zincblende Ge0.5Si0.5, K-for-Ge substitution; DD-RSH-CAM (remark: not converged with the cell's size); no-phonon line energy for hole trapping by the defect in charge state -1 0.65 eV; dFC (hole capture, initial charge state -1) 0.12 eV; mean phonon energy of the q → q + 1 hole-capture transition with q = -1 32 meV; S (Huang–Rhys, lower bound) for h⁺ capture at q = -1 3.8; classical hole capture barrier from the configuration coordinate diagram (initial charge -1) 0.56 eV; luminescence peak if a centre of charge -1 captures a hole radiatively 0.52 eV
CaF2 (space group Fm-3m), Rh on Ca's site; DD-RSH-CAM; no-phonon line energy for hole trapping by the defect in charge state -1 9.16 eV; dFC (hole capture, initial charge state -1) 2.13 eV; mean phonon energy of the q → q + 1 hole-capture transition with q = -1 41 meV; S (Huang–Rhys, lower bound) for h⁺ capture at q = -1 51.7; classical hole capture barrier from the configuration coordinate diagram (initial charge -1) 5.82 eV; luminescence peak if a centre of charge -1 captures a hole radiatively 7.04 eV
rhombohedral LAO (space group R-3c), Mo-for-Al substitution; DD-RSH-CAM; ZPL position for electron capture by a center of charge +2 3.26 eV; structural relaxation energy after a defect of charge +2 captures an electron 1.06 eV; avg. phonon energy (e⁻ capture at q = +2) 93 meV; Huang–Rhys factor S (lower bound, electron capture, q = +2) 11.4; classical electron capture barrier for charge state +2 1.13 eV; luminescence peak if a centre of charge +2 captures an electron radiatively 2.20 eV
ordered GeSe0.75S0.25 (space group P-1), Ti-for-Ge substitution, ordered alloy, Wyckoff position 2i with 1 S and 2 Se neighbors at an average distance of 2.53 Å; DD-RSH-CAM (remark: this method missed its lab check on levels); ZPL position for electron capture by a center of charge +1 0.87 eV
ordered Ga0.25Al0.75P (space group P-43m), Pt in an interstitial position, chemically ordered alloy; HSE06 (remark: a lower state may be missing; this method missed its lab check on levels); ZPL position for electron capture by a center of charge +1 1.82 eV; structural relaxation energy after a defect of charge +1 captures an electron 0.41 eV; luminescence peak if a centre of charge +1 captures an electron radiatively 1.41 eV; emission FWHM at 300 K for electron capture in charge state +1 0.36 eV
ordered Hf0.5Zr0.5O2 (space group Cmmm), Cr-for-Zr substitution; r2SCAN with HSE06 band edges (remark: this method missed its lab check on levels); ZPL position for electron capture by a center of charge 0 3.64 eV; structural relaxation energy after a defect of charge 0 captures an electron 0.91 eV; avg. phonon energy (e⁻ capture at q = 0) 77 meV; Huang–Rhys factor S (lower bound, electron capture, q = 0) 11.8; classical electron capture barrier for charge state 0 2.07 eV; emission FWHM at 300 K for electron capture in charge state 0 0.65 eV
Al7BN8 (space group Cm), vanadium (V, which isn't a vacancy) on B's site, an ordered alloy; r2SCAN with HSE06 band edges (remark: this method missed its lab check on levels); ZPL position for electron capture by a center of charge +1 2.85 eV; structural relaxation energy after a defect of charge +1 captures an electron 0.76 eV; avg. phonon energy (e⁻ capture at q = +1) 93 meV; Huang–Rhys factor S (lower bound, electron capture, q = +1) 8.1; classical electron capture barrier for charge state +1 1.45 eV; emission FWHM at 300 K for electron capture in charge state +1 0.64 eV
cubic scandia (space group Ia-3), Ir-for-Sc substitution, Wyckoff 8a site, 6-fold coordinated by O, mean neighbour distance 2.12 Å; r2SCAN with HSE06 band edges; ZPL position for electron capture by a center of charge +1 3.32 eV; structural relaxation energy after a defect of charge +1 captures an electron 0.75 eV; avg. phonon energy (e⁻ capture at q = +1) 77 meV; Huang–Rhys factor S (lower bound, electron capture, q = +1) 9.7; classical electron capture barrier for charge state +1 2.21 eV; emission FWHM at 300 K for electron capture in charge state +1 0.59 eV
indium gallium zinc oxide (ZnInGaO4) (space group R3m), Co in an interstitial position; r2SCAN with HSE06 band edges (remark: a lower state may be missing); no-phonon line energy for hole trapping by the defect in charge state +1 2.48 eV; dFC (hole capture, initial charge state +1) 0.71 eV; mean phonon energy of the q → q + 1 hole-capture transition with q = +1 60 meV; S (Huang–Rhys, lower bound) for h⁺ capture at q = +1 11.8; classical hole capture barrier from the configuration coordinate diagram (initial charge +1) 1.09 eV; PL band width W(300 K) for hole capture by the +1 state 0.54 eV
YAl3N4 (space group Cm), Ag-for-Y substitution, chemically ordered alloy; r2SCAN with HSE06 band edges; ZPL position for electron capture by a center of charge 0 2.06 eV; structural relaxation energy after a defect of charge 0 captures an electron 0.46 eV; avg. phonon energy (e⁻ capture at q = 0) 71 meV; Huang–Rhys factor S (lower bound, electron capture, q = 0) 6.5; classical electron capture barrier for charge state 0 1.38 eV; emission FWHM at 300 K for electron capture in charge state 0 0.46 eV
zincblende zinc sulphide (space group F-43m), Fe in an interstitial position; r2SCAN with HSE06 band edges (remark: a lower state may be missing); ZPL position for electron capture by a center of charge +2 2.07 eV; structural relaxation energy after a defect of charge +2 captures an electron 0.44 eV; avg. phonon energy (e⁻ capture at q = +2) 25 meV; Huang–Rhys factor S (lower bound, electron capture, q = +2) 17.5; classical electron capture barrier for charge state +2 1.49 eV; emission FWHM at 300 K for electron capture in charge state +2 0.37 eV
ordered In0.25Al0.75As (space group P-43m), Zr-for-In substitution, chemically ordered alloy; r2SCAN with HSE06 band edges + a polaron self-interaction correction (remark: this method missed its lab check on levels); no-phonon line energy for hole trapping by the defect in charge state 0 1.41 eV; dFC (hole capture, initial charge state 0) 0.11 eV; PL band width W(300 K) for hole capture by the 0 state 0.18 eV
luzonite Ga0.75Al0.25As, Ni-for-Ga substitution, chemically ordered alloy; r2SCAN with HSE06 band edges (remark: this method missed its lab check on levels); ZPL position for electron capture by a center of charge 0 1.11 eV
Zn4SeS3 (space group P-43m), Re on Zn's site, an ordered alloy; DD-RSH-CAM; ZPL position for electron capture by a center of charge +2 2.74 eV; structural relaxation energy after a defect of charge +2 captures an electron 0.28 eV; avg. phonon energy (e⁻ capture at q = +2) 31 meV; Huang–Rhys factor S (lower bound, electron capture, q = +2) 9.2; classical electron capture barrier for charge state +2 5.30 eV; luminescence peak if a centre of charge +2 captures an electron radiatively 2.45 eV
3R-molybdenum disulphide, I-for-S substitution, Wyckoff 3a site, 3-fold coordinated by Mo, mean neighbour distance 2.40 Å; HSE06 (remark: this method missed its lab check on levels); no-phonon line energy for hole trapping by the defect in charge state 0 0.93 eV; dFC (hole capture, initial charge state 0) 0.11 eV; mean phonon energy of the q → q + 1 hole-capture transition with q = 0 31 meV; S (Huang–Rhys, lower bound) for h⁺ capture at q = 0 3.5; classical hole capture barrier from the configuration coordinate diagram (initial charge 0) 1.56 eV; luminescence peak if a centre of charge 0 captures a hole radiatively 0.82 eV